Computed values

Q: What does GGA-PBE give for Ga3Al2As3Sb2 in I-4m2 (+1.5% uniaxial strain along [110])?
A: The lattice constant a is 4.227 Å, the lattice constant c is 29.48 Å, the density is 4.612 g/cm³, the mean distance to the nearest neighbour is 2.552 Å, the shortest distance from As to its first shell of neighbours is 2.526 Å and the longest distance from As to its first shell of neighbours is 2.531 Å.

Q: What does GGA-PBE give for a two-dimensional structure of BiSbIBr₅ (isotropic in-plane strain of +1.5%) (remark: doubtful)?
A: The electron affinity is 4.41 eV.